First-principles data

- transfer of one hydrogen atom from adsorbed Mo(NH)(PF₃)₃ to the Mo/N-terminated β-Mo₂N(001) surface to leave adsorbed MoN(PF₃)₃: rev-vdW-DF2 length of the breaking N-H bond in the transition state 1.44 Å, magnitude of the imaginary frequency at the transition state in the rigid-slab approximation 1354 cm^-1, net charge on the adsorbate at the saddle point (Bader partitioning) -1.43 e, E_ZPE(TS) − E_ZPE(IS) -0.23 eV
- InGaZnO₄ (amorphous, low density, 4.75 g/cm³), In atom (neighbours O at 1.99, 2.02, 2.15 and 2.24 Å; nearest metal Ga at 2.90 Å; 2.22 Å from the defect) at an O vacancy (charge +2; the missing O was bonded to 2 In and 1 Ga; nearest metals In at 2.2 Å, Ga at 2.3 Å, Zn at 2.8 Å and In at 3.3 Å): HSE06 ΔSCF on r2SCAN geometries (remark: not checked against measurements; a learned potential made the glass; includes a lasting rearrangement of the glass; without the cell's charged background, about 0.2 eV higher per unit of positive charge) ΔE_B(In 3d) with respect to the pristine-film In average 0.80 eV
- HCO/Pt(111) adsorption system: rev-vdW-DF2 shortest C–Pt bond length between adsorbate and surface 1.98 Å, intramolecular C–H bond length of the adsorbed species 1.12 Å, intramolecular C–O bond length of the adsorbed species 1.20 Å
- amorphous HfO₂ surface with an OH density of 6.7 nm⁻², reaction Hf(MeCp)2Me(OMe) → Hf(MeCp)2(OMe)* + Me* (Hf(MeCp)2Me(OMe) = methoxo(methyl)bis(methylcyclopentadienyl)hafnium), simulation cell cross-section 1.19 nm²: HSE06-D3(BJ)//r2SCAN+rVV10 (remark: r2SCAN+rVV10 missed its lab check on barriers; a lower path may exist; one patch of a glass that a learned potential made; other bonds change too) reaction barrier from the adsorbed state 1.77 eV, ΔE_TS (vs. separated reactants) -0.09 eV
- O vacancy in amorphous In–Ga–O with a cation ratio In:Ga of 2:1, independent structural model 6 with 180 atoms: r2SCAN + transition-state theory (remark: a learned potential made the glass; not checked against measurements; corrected for the glass's own relaxation) E_a of defect diffusion in charge state +2, 100–400 °C 1.73 eV, log10 of the pre-exponential factor of the diffusion coefficient in cm²/s, q = +2, from 100 to 400 °C -0.9
- self-trapped holes (a peroxide at charge +2) in amorphous In-Zn oxide (In:Zn = 2:1), on atoms within a few Å of an O site at the top of the valence band, originally bonded to Zn at 1.89 Å, Zn at 1.90 Å, Zn at 1.94 Å, Zn at 2.02 Å, Fermi level at the conduction band minimum, against the perfect film: hybrid DFT (HSE06) (remark: a learned potential made the glass; not checked against measurements, and a related check on crystals missed; a single hole may be bound too weakly; one site in one model; includes a lasting rearrangement of the glass; a lower form of another sort isn't counted) defect formation energy, q = +1 1.70 eV
- Mo_4/α-cristobalite SiO₂(101), F coverage 4.9 per nm², lowest-energy structure found, unreacted with the surface: DFT-PBEsol (remark: the same calculation in r2SCAN+rVV10 missed its lab check; rests on an intact structure that is metastable against reacting with the surface; the program warned about an electronic state) energy required to detach a single atom from the cluster onto the bare surface as an isolated adatom 5.34 eV
- isolated neutral Sn–Re atom pair, unrestricted formalism, lowest electronic state obtained: scalar-relativistic r2SCAN mean-square total spin ⟨S²⟩ at a distance of 0.9 Å 0.75, mean-square total spin ⟨S²⟩ at a distance of 1 Å 0.75, mean-square total spin ⟨S²⟩ at a distance of 1.1 Å 0.76, mean-square total spin ⟨S²⟩ at a distance of 1.2 Å 0.76, mean-square total spin ⟨S²⟩ at a distance of 1.3 Å 0.76, mean-square total spin ⟨S²⟩ at a distance of 1.4 Å 0.84
- thermal ALD of Ru on Ru(10-15) from Ru(CH2CHCHCH2)(PhEt), then O2, then H2, doses: 10 Pa for 2 s then 100 Pa for 10 s then 100 Pa for 10 s, with 5 s purges, PhEt: ethylbenzene: a mean-field microkinetic model on optB88-vdW//rev-vdW-DF2 (worse than guessing on published processes) (remark: this model missed its lab check; every site acts as a step edge in the model; the precursor already loosens a ligand as it lands; the model has no sink for the precursor's carbon, so any that stays limits growth; no sign that the precursor is stable; near this end, growth that counts as self-limited may still rise with the dose) maximum ALD window temperature in a 50–400 °C scan 400 °C
- diamond cubic Si (space group Fd-3m), vacancy of Si next to interstitial Li, charge +1, spin 1, about Cs symmetry, nucleus: Si with 4 Si at 2.35 to 2.36 Å, 3.65 Å from the atom with the most spin, mean of 2 alike: hybrid DFT (HSE06) (remark: the isotropic part lacks core polarization) weakest principal silicon-29 hyperfine coupling -5.92 MHz, median-magnitude eigenvalue of A(²⁹Si) -6.16 MHz, ²⁹Si A-tensor eigenvalue of greatest magnitude -13.0 MHz
- a-Si₃N₄ with an areal density of 4.3 per nm² for NH₂ and 4.3 per nm² for NH, reaction N-H* + SiHCl3 → N-SiCl3* + H2, simulation cell cross-section 1.16 nm²: HSE06-D3(BJ)//r2SCAN+rVV10 (remark: r2SCAN+rVV10 missed its lab check on barriers; its edge-sharing tetrahedra may be unusually reactive; one patch of a glass that a learned potential made; other bonds change too; the slab has a lower form) ΔE_TS (vs. separated reactants) -0.15 eV
- the reaction CH3C(CH2)CH3* → CH3C(CH2)CH2* + H* on Si-terminated tetragonal WSi2(112): harmonic transition-state theory on RPBE//rev-vdW-DF2 log10 k_f(200 °C) in s⁻¹ 10.0, log10 k_f(300 °C) in s⁻¹ 10.7, log10 k_f(400 °C) in s⁻¹ 11.2, log10 k_b (s⁻¹ per site, unit coverages) at 300 °C 7.3, log10 γ at 300 °C, γ = reaction probability per gas-surface collision -5.2